[HSE06 on r2SCAN+rVV10 geometries] wurtzite ZnO with Li on 4.17% of the cation sites and Al on 4.17% of the cation sites, stress-free, one quasi-random Zn44Li2Al2O48 cell, lowest unconstrained path found for polarization reversal in 48 formula units: theoretical band gap (at the transition state) = 2.64 eV
[HSE06 on r2SCAN+rVV10 geometries] wurtzite GaN with Mg on 6.25% of the cation sites and Mo on 2.08% of the cation sites, stress-free, one quasi-random Ga44Mg3MoN48 cell (remark: this method missed its lab check): theoretical band gap (counting any defect levels) = 2.02 eV
[HSE06 on r2SCAN+rVV10 geometries] La,Nb-codoped polar orthorhombic HfO2 (Pca2₁) with 6.25% La and 6.25% Nb on the cation sites, (001) layer under equibiaxial strain of -2%, one Hf28La2Nb2O64 special quasi-random cell, domain-wall-free switching with interchange of spacer and polar sublayers: theoretical band gap (at the transition state) = 4.67 eV
[r²SCAN] planar-constrained hexagonal h-AlN with 4.17% of the cations replaced by Li and 4.17% by Ta, 0 GPa, Al44Li2Ta2N48 quasirandom supercell, single configuration (remark: the same calculation in HSE06 missed its lab check): theoretical band gap (counting any defect levels) = 2.20 eV
[HSE06 on r2SCAN+rVV10 geometries] Sc,P-codoped polar orthorhombic HfO2 (Pca2₁) with 3.12% Sc and 3.12% P on the cation sites, stress-free, one SQS (Hf30ScPO64), homogeneous switching, polar layers become spacers and spacers become polar (remark: another path to the same state is lower): theoretical band gap (at the transition state) = 6.01 eV
[HSE06 on r2SCAN+rVV10 geometries] Sc,V-codoped polar orthorhombic ZrO2 (Pca2₁) with 9.38% Sc and 9.38% V on the cation sites, 0 GPa, Zr26Sc3V3O64 quasirandom supercell, single configuration (remark: not checked against measurements): theoretical band gap (counting any defect levels) = 3.18 eV
[HSE06 on r2SCAN+rVV10 geometries] Mg/Hf co-substituted wurtzite AlN with cation-site fractions of 8.33% Mg and 8.33% Hf, (0001) film with εxx = εyy = -1% in the film plane, one Al40Mg4Hf4N48 SQS supercell, all dipoles reversed together via the layered hexagonal structure: theoretical band gap (at the transition state) = 3.07 eV
[HSE06 on r2SCAN+rVV10 geometries] AbbA/BaC-stacked ZrSSe over GaSe (Se, Zr and S planes from the bottom up), site letters run upward, cations lowercase and anions uppercase, layers constrained to equal in-plane lattice constants (remark: not checked against measurements): theoretical band gap = 1.21 eV
[HSE06 on r2SCAN+rVV10 geometries] polar orthorhombic (Pca21) Hf0.5Zr0.5O2 with uncompensated vacancies on 1.56% of the O sites, (111) film at +2% biaxial strain, one quasi-random Hf16Zr16O63 cell, uniform polarization reversal with the polar and spacer layers swapping roles (remark: another path to the same state is lower): theoretical band gap (at the transition state) = 2.34 eV
[DD-PBE0 on r2SCAN+rVV10 geometries] BaTiO3 (perovskite, 8 f.u. cell, 6 Sr in place of Ba, 6 Hf in place of Ti), one SQS, stress-free, space group Cc (remark: not checked against measurements): theoretical band gap = 4.89 eV
[HSE06 on r2SCAN+rVV10 geometries] (Sr, Hf)-codoped AlN in the rocksalt structure (8.33% and 8.33% of cation sites, respectively), 0 GPa, Al40Sr4Hf4N48 quasirandom supercell, single configuration (remark: this method missed its lab check): theoretical band gap (counting any defect levels) = 3.58 eV
[HSE06 on r2SCAN+rVV10 geometries] RP-phase Ba4Hf3O10, (001) film, 0% epitaxial strain, I4/mmm structure (remark: not checked against measurements): theoretical band gap = 5.19 eV
[HSE06 on r2SCAN+rVV10 geometries] orthorhombic antipolar ZrO2 (space group No. 61, Pbca) containing silicon on 6.25% and titanium on 6.25% of its cation sites, 0 GPa, Zr28Si2Ti2O64 quasirandom supercell, single configuration (remark: not checked against measurements): theoretical band gap (counting any defect levels) = 4.53 eV
[HSE06 on r2SCAN+rVV10 geometries] polar orthorhombic (Pca21) HfO2 with Y on 12.5% of the cation sites and compensating vacancies on 3.12% of the O sites, (001) film at 0% biaxial strain, one quasi-random Hf28Y4O62 cell, uniform polarization reversal through the tetragonal structure (remark: the tetragonal structure is distorted): theoretical band gap (at the transition state) = 5.63 eV
[HSE06 on r2SCAN+rVV10 geometries] w-ZnO with Na at 8.33% of the metal sites and charge-balancing vacancies at 4.17% of the O sites, zero external stress, single Zn44Na4O46 SQS cell, lowest-lying free (unconstrained) switching path found, 48-f.u. cell: theoretical band gap (at the transition state) = 2.32 eV
[HSE] ZrO2:Ho (Pca2₁, 6.25% cation-site substitution, 1.56% of O sites vacant for charge balance), 0 GPa, Zr30Ho2O63 quasirandom supercell, single configuration (remark: not checked against measurements; 4f levels left out): theoretical band gap (counting any defect levels) = 4.91 eV
[LDA] polar orthorhombic (Pca21) ZrO2 with La on 6.25% of the cation sites and compensating vacancies on 1.56% of the O sites, clamped to the polar phase's (001) plane at -3% biaxial strain, in its own lowest orientation, one quasi-random Zr30La2O63 cell (remark: not checked against measurements): theoretical band gap (counting any defect levels) = 3.47 eV
[HSE06 on r2SCAN+rVV10 geometries] ZrO2 with the monoclinic P21/c structure and dual cation substitution by Ca (6.25%) and Ta (12.5%), 0 GPa, Zr26Ta4Ca2O64 quasirandom supercell, single configuration (remark: not checked against measurements): theoretical band gap (counting any defect levels) = 5.07 eV
[DD-PBE0 on r2SCAN+rVV10 geometries] perovskite BaTiO3 with 1 La for Ba and 1 N for O in 8 formula units, lowest arrangement found, stress-free, space group Cm (remark: not checked against measurements): theoretical band gap = 2.93 eV
[HSE06 on r2SCAN+rVV10 geometries] perovskite BaTiO3 with 1 Sr for Ba and 1 Hf for Ti in 8 formula units, one quasi-random cell, stress-free, space group R3m (remark: not checked against measurements): theoretical band gap = 3.96 eV
[HSE06 on r2SCAN+rVV10 geometries] rock salt AlN with Li on 8.33% of the cation sites and Ta on 8.33% of the cation sites, stress-free, one quasi-random Al40Li4Ta4N48 cell (remark: this method missed its lab check): theoretical band gap (counting any defect levels) = 2.36 eV
[LDA] rutile-type TiO2–HfO2 superlattice with (101) interfaces, sublayers of 3 and 1 cation planes, respectively, stress-free P21/c structure (remark: not checked against measurements; the rutile cell can't hold a distortion that may lower it): theoretical band gap = 2.00 eV
[optB86b-vdW] SnSSe/SnS2 heterobilayer (top/bottom) in AbC/AcB stacking, upper layer Se-Sn-S bottom to top, site letters run upward, cations lowercase and anions uppercase, layers constrained to equal in-plane lattice constants (remark: not checked against measurements): theoretical band gap = 0.62 eV
[HSE06 on r2SCAN+rVV10 geometries] polar orthorhombic (Pca21) ZrO2 with La on 3.12% of the cation sites and H on 1.56% of the anion sites, stress-free, one quasi-random Zr31LaO63H cell, uniform polarization reversal with oxygen crossing the cation planes, through Pbcm: theoretical band gap (at the transition state) = 5.47 eV